cubic CoIrPtTi (F-43m) by WC → density of states within about 0.2 eV of the Fermi level 1.472 states/eV per atom, mean Fermi velocity 1.841 10⁵ m/s, spin polarisation near the Fermi level -43.68 %, largest spin moment on one atom 1.414 μB
CrP2Se6 (R3) by rev-vdW-DF2 → density of states within about 0.2 eV of the Fermi level 0.481 states/eV per atom, spin polarisation near the Fermi level 90.55 %, largest spin moment on one atom 2.459 μB
tetragonal AlCa5Cd4 (P4/mmm) by HSE06 (remark: doubtful) → density of states within about 0.2 eV of the Fermi level 0.502 states/eV per atom
cubic Co3Ge (Fm-3m) by WC → density of states within about 0.2 eV of the Fermi level 1.260 states/eV per atom, mean Fermi velocity 2.084 10⁵ m/s, spin polarisation near the Fermi level -64.79 %, largest spin moment on one atom 1.501 μB